Formula	Space group	Case	Functional	Remark	Highest zone-center phonon [cm⁻¹]
Ba2F6Zn	P-3m1	-1.5% uniaxial strain along [0001]	PBEsol	without LO-TO splitting	446